DFT results

trigonal KLiPdCl6 (P312, No. 149), neutral Ar in an interstitial position (Ar_{i}), 27-atom supercell, referenced to the pure elements | MACE-MPA-0 (machine-learned potential) | defect formation energy 0.3 eV
triclinic ordered Si3.5Ge1.5C2 (P1, No. 1), neutral vacancy on the Si sublattice (V_{Si}) (site 5 of 7), 28-atom supercell, referenced to the pure elements | HSE06 (remark: doubtful: it includes the strain energy of another functional's geometry) | defect formation energy 1.4 eV
orthorhombic Ba4Au3Al (Pmm2, No. 25), neutral vacancy on the Ba sublattice (V_{Ba}) (site 3 of 4), 32-atom supercell, referenced to the pure elements | r2SCAN+SOC (remark: doubtful: it includes the strain energy of another functional's geometry) | defect formation energy 1.7 eV
tetragonal IrZnGa4 (I4/mcm, No. 140), neutral Ga antisite on the Ir site (Ga_{Ir}), 24-atom supercell, referenced to the pure elements | PBEsol | defect formation energy 1.5 eV
orthorhombic TiNiSi, neutral vacancy on the Si sublattice (V_{Si}), 24-atom supercell, referenced to the pure elements | r2SCAN+rVV10 | defect formation energy 3.9 eV
rhombohedral TiSn3S6Se2 (R-3m, No. 166), neutral Se antisite on the Sn site (Se_{Sn}), 24-atom supercell, referenced to the pure elements | PBEsol | defect formation energy 1.6 eV
Be3Nb (R-3m), neutral Nb vacancy (16-fold site), 48-atom cell, Nb-rich | r2SCAN+D3(BJ)-ATM | defect formation energy 4.0 eV
monoclinic Sr5Ca2 (C2/m, No. 12), neutral vacancy on the Sr sublattice (V_{Sr}) (site 3 of 3), Ca-rich limit, 28-atom supercell | MACE-MPA-0 (machine-learned potential) | defect formation energy 1.0 eV
monoclinic Cu11Sb3 (Pm, No. 6), neutral Sb antisite on the Cu site (Sb_{Cu}) (site 1 of 11), Cu-rich limit, 28-atom supercell | HSE06 (remark: doubtful: it includes the strain energy of another functional's geometry) | defect formation energy 2.3 eV
orthorhombic Zn7Se6Te (Imm2, No. 44), neutral vacancy on the Zn sublattice (V_{Zn}) (site 3 of 4), 28-atom supercell, referenced to the pure elements | TM (remark: doubtful: it includes the strain energy of another functional's geometry) | defect formation energy 2.4 eV
SrMg4Pd2 (P42/mnm), neutral Mg-on-Pd antisite, 28-atom cell, from the pure elements | SG4 (remark: doubtful: it includes the strain energy of another functional's geometry) | defect formation energy 1.6 eV
orthorhombic Pt7Ag5 (Pmm2, No. 25), neutral Pt antisite on the Ag site (Pt_{Ag}) (next to 5 Ag and 7 Pt), Pt-rich limit, 36-atom supercell | vdW-DF (remark: doubtful: it includes the strain energy of another functional's geometry) | defect formation energy 0.1 eV
orthorhombic CaGa2Al (Pnma, No. 62), neutral Ca antisite on the Ga site (Ca_{Ga}) (4-fold site), 32-atom supercell, referenced to the pure elements | PBEsol | defect formation energy 1.4 eV
orthorhombic TaNbMoAl9 (Fmm2, No. 42), neutral H in an interstitial position (H_{i}), 36-atom supercell, referenced to the pure elements | PET-OMat-S (machine-learned potential) | defect formation energy 1.0 eV
rhombohedral Pt3Pd5 (R-3m, No. 166), neutral vacancy on the Pt sublattice (V_{Pt}), Pt-rich limit, 32-atom supercell | HSE06 (remark: doubtful: it includes the strain energy of another functional's geometry) | defect formation energy 1.4 eV
trigonal TlMnVCl6 (P312, No. 149), neutral Cu in an interstitial position (Cu_{i}), 27-atom supercell, referenced to the pure elements | LDA (remark: doubtful: it includes the strain energy of another functional's geometry) | defect formation energy 0.6 eV
cubic mercury pyroantimonate (Fd-3m, No. 227), neutral vacancy on the Hg sublattice (V_{Hg}), 44-atom supercell, referenced to the pure elements | r²SCAN (remark: doubtful: a missing or small moment may come from starting with too little spin, or none) | defect formation energy 4.1 eV
Ba2ScPd4Sn3 (P-4m2), neutral Sc-on-Pd antisite (site 3 of 3), 30-atom cell, from the pure elements | HSE06 (remark: doubtful: it includes the strain energy of another functional's geometry) | defect formation energy 2.2 eV
Ga2Al3N5 (R3m), neutral N vacancy (site 1 of 5), 40-atom cell, from the pure elements | optB88-vdW (remark: doubtful: it includes the strain energy of another functional's geometry) | defect formation energy 3.8 eV
CaYAuAg (F-43m), neutral Ca vacancy, 32-atom cell, from the pure elements | PET-OMat-S (machine-learned potential) | defect formation energy 1.9 eV
CaHf3N4 (P63/mmc), neutral Hf interstitial, 48-atom cell, from the pure elements | SevenNet-l3i5 (machine-learned potential) | defect formation energy 7.7 eV
NbMo3S8, neutral vacancy on the Mo sublattice (V_{Mo}) (site 2 of 3) in a sheet, 36-atom supercell, referenced to the pure elements | r2SCAN+rVV10 | defect formation energy 7.4 eV
tetragonal BaYSe2F (P4/mmm, No. 123), neutral vacancy on the Y sublattice (V_{Y}), 30-atom supercell, referenced to the pure elements | PBEsol | defect formation energy 8.5 eV
hexagonal IrCo6Ni (P-6m2, No. 187), neutral vacancy on the Co sublattice (V_{Co}) (site 2 of 2), 24-atom supercell, referenced to the pure elements | optB88-vdW (remark: doubtful: it includes the strain energy of another functional's geometry) | defect formation energy 1.7 eV
BaSrTl2I6 (R3), neutral I vacancy (site 1 of 2), 30-atom cell, from the pure elements | HSE06 | defect formation energy 3.5 eV
tetragonal NbRhCoGa (I-4m2, No. 119), neutral Nb antisite on the Rh site (Nb_{Rh}), 32-atom supercell, referenced to the pure elements | PBEsol | defect formation energy 1.8 eV
rhombohedral Mn3WO6 (R-3, No. 148), neutral vacancy on the W sublattice (V_{W}) (site 2 of 2), 40-atom supercell, referenced to the pure elements | r²SCAN (remark: not the ground state; doubtful) | defect formation energy 4.9 eV
Mg6Ga5Al (Immm), neutral Ga vacancy (site 3 of 3), 36-atom cell, from the pure elements | HSE06 (remark: doubtful: it includes the strain energy of another functional's geometry) | defect formation energy 1.0 eV
cubic MgY2Ag (Fm-3m, No. 225), neutral vacancy on the Ag sublattice (V_{Ag}), 32-atom supercell, referenced to the pure elements | PET-OMat-S (machine-learned potential) | defect formation energy 1.9 eV
rhombohedral MgZn6S7 (R3m, No. 160), neutral vacancy on the Zn sublattice (V_{Zn}) (site 4 of 6), 42-atom supercell, referenced to the pure elements | PBEsol (remark: doubtful) | defect formation energy 4.2 eV
rhombohedral SrCaNiZn (R3m, No. 160), neutral vacancy on the Zn sublattice (V_{Zn}), 28-atom supercell, referenced to the pure elements | vdW-DF2 (remark: doubtful: it includes the strain energy of another functional's geometry) | defect formation energy 1.0 eV
tetragonal MgAg12Sn3 (P4/mmm, No. 123), neutral Mg antisite on the Ag site (Mg_{Ag}) (site 2 of 5), 32-atom supercell, referenced to the pure elements | r2SCAN-L (remark: doubtful: it includes the strain energy of another functional's geometry) | defect formation energy -0.4 eV